Simulation summary

Task: estimate the binary-encounter-Bethe (BEB) theory on Hartree-Fock orbitals with an ωB97M-V threshold result for gaseous GaCl2(PH3) (name: dichloro(phosphine)gallium) (remark: not checked against measurements).
Answer: electron collisional ionisation rate coefficient in a Maxwellian plasma with kT_e = 2 eV 4.8e-16 m³/s, electron collisional ionisation rate coefficient in a Maxwellian plasma with kT_e = 3 eV 3.5e-15 m³/s, electron collisional ionisation rate coefficient in a Maxwellian plasma with kT_e = 5 eV 2.1e-14 m³/s and electron collisional ionisation rate coefficient in a Maxwellian plasma with kT_e = 10 eV 1e-13 m³/s

Q: What does HSE06 give for interstitial hydrogen close to the interface of m-HfO2(001) with amorphous SiO2 (on the a-SiO2 side, 4.4 Å from interface 2, bonds: 1 O at charge +1, 1 Si at charge -1) (remark: one site in one model; its depth differs with its charge)?
A: The integrated spin density in charge state +1 is 0.00 μ_B, the minimum bond length at the H atom (H–O bond), charge state +1 is 0.971 Å and the Q(H) from IAO analysis, charge state +1 is 0.47 e.

Q: What does r²SCAN+rVV10 give for the reaction HfCl4 → HfCl3* + Cl* (dissociative adsorption) on bare rutile TiO2(110) (1.15 nm² cell) (remark: sensitive to the slab's thickness)?
A: The R(Hf-O) in the transition-state geometry, new bond is 1.93 Å, the R(Cl-Ti) in the transition-state geometry, new bond is 2.28 Å, the transition-state interatomic distance of the Hf–Cl bond broken in the reaction is 3.37 Å and the lower bound on the imaginary frequency of the transition state is 24 1/cm.

Q: What does r²SCAN give for the complex formed by Sn replacing Hf and a vacant O site in baddeleyite-type HfO2 (charge 0, on the O site with 3 Hf at 2.04 to 2.14 Å, atom: O with 3 Hf at 2.14 to 2.24 Å and 1 Sn at 2.38 Å, 2.4 Å from the defect)?
A: The O Bader charge q (ground state) is -1.34 e and the O Bader charge variation ΔQ with respect to the perfect lattice is 0.01 e.

Q: What does r²SCAN+rVV10 give for a CoAl(110)/Pca2_1-Hf0.5Zr0.5O2(001)/CoAl(110) heterostructure under short-circuit boundary conditions (8 cation planes thick, ordered alloy, CsCl-type CoAl strained to fit the film, abrupt single-domain model, polarization counted from cubic fluorite, polarized from bottom to top, with one O moved from the film's outermost layer into the electrode at the bottom interface, one per 79 Å², neutral cell, planes counted from the interface that the polarization points away from) (remark: not checked against measurements; the electrode is strained by up to 6.9%)?
A: The DOS at the Fermi level in cation layer 1 is 0.057 per eV per cation, the DOS at the Fermi level in cation layer 2 is 0.0033 per eV per cation, the DOS at the Fermi level in cation layer 3 is 0.00017 per eV per cation, the DOS at the Fermi level in cation layer 4 is 1.4e-05 per eV per cation, the DOS at the Fermi level in cation layer 5 is 2.8e-05 per eV per cation and the DOS at the Fermi level in cation layer 6 is 0.00039 per eV per cation.

Q: What does HSE06-D3(BJ) on r²SCAN+rVV10 geometries give for one CO molecule on free-standing monolayer h-BN with a triangular nine-atom hole (six B and three N) whose 9 rim atoms each carry one H (at the transition state for passing through)?
A: The computed Γ-point band gap (96-atom sheet supercell) is 4.17 eV.

Q: What does transition-state theory on ωB97M-V//PBE0-D3(BJ) give for the gas-phase reaction Hf(NEtMe)4 + H2O → Hf(NEtMe)3(OH) + HNEtMe (remark: not checked against measurements; the reactants first form a complex; the barrier from the reactants' complex may be much higher)?
A: The log10 k_eff (s⁻¹) per molecule at 100 Pa co-reactant pressure and 200 °C is 3.7, the log10 k_eff (s⁻¹) per molecule at 100 Pa co-reactant pressure and 300 °C is 3.4 and the log10 k_eff (s⁻¹) per molecule at 100 Pa co-reactant pressure and 400 °C is 3.2.

Q: What does LAK + defect scattering theory give for the N interstitial in TiSi2 in Cmcm, #63 (remark: not checked against measurements; another form has nearly the same energy)?
A: The direction-averaged residual resistivity per atomic percent in the dilute limit is 42.7 μΩ cm per at.%.

Task: estimate the PBE0-D3(BJ)//ωB97X-D3(BJ) result for gaseous Fe(CO)4(OH2) (name: aquatetracarbonyliron) (remark: not checked against measurements).
Answer: vertical detachment energy of the anion (weakly bound fragments) 3.16 eV

Task: estimate the harmonic transition-state theory on rev-vdW-DF2 result for the dissociation of adsorbed AlHF2 into adsorbed AlF2 and H on the Al/Co-terminated CoAl(110) surface (remark: this method missed its lab check on barriers).
Answer: log10 of the reverse rate constant in s⁻¹ at 300 °C, per site at unit coverages 12.1 and log10 of the fraction of gas-phase collisions with the surface that lead to reaction at 300 °C 0.0

Task: estimate the r²SCAN+rVV10 result for a surface O atom (bonded to 3 Al; 3.0 Å below the adsorbate-free surface's top heavy atom) beside reacted HBr (split into Br (with no bond to the surface) and H (on O)) on Al2O3 (amorphous, 7.2 surface OH per nm²) (0.90 nm⁻² coverage) (remark: one small patch, and a learned potential made the glass; the surface is metastable, as it has a lower form; other products may be lower).
Answer: length of the shortest oxygen–aluminum bond 1.74 Å and largest bonded O–Al distance 1.87 Å

Q: What does ωB97M-V//ωB97X-D3(BJ) give for the gas-phase dissociation AlCpH⁺ → AlCp⁺ + H (remark: not checked against measurements)?
A: The fragmentation energy at 0 K is 3.49 eV.

Task: estimate the PBE0-D3(BJ)//ωB97X-D3(BJ) result for gaseous ZnMe(OSiH3) (name: methyl(siloxo)zinc) (remark: not checked against measurements).
Answer: vertical ionization energy 10.07 eV, IP_ad 9.66 eV, AEA 0.14 eV and E(neutral) − E(anion) at the anion's equilibrium geometry 1.14 eV

Task: estimate the r²SCAN result for Mo substituting for Si at the coincidence interface of tetragonal MoSi2(110) with β-Si3N4(0001) (antisite substitution for Si at a distance of 0.4 Å from the interface plane, one antisite per 0.53 nm², 3:1 surface-cell coincidence, 29.9° rotation, strain on Si3N4 3.1% and 2.8%) (remark: not checked against measurements; an idealized interface, with no sites tried inside the Si3N4).
Answer: segregation energy relative to a substitutional site in bulk MoSi2 (negative = favorable segregation) -2.60 eV

Q: What does r²SCAN give for the Si interstitial in WN in Pm-3m, #221 (remark: not checked against measurements)?
A: The solution energy of Si relative to bulk Si is -0.62 eV.

Task: estimate the CCSD(T)//PBE0-D3(BJ) result for the gas-phase reaction Ta(iBu)F4 → TaHF4 + Me2C=CH2 (remark: not checked against measurements; the saddle lies below the separated products).
Answer: ΔH‡_298K for a single step 115.5 kJ/mol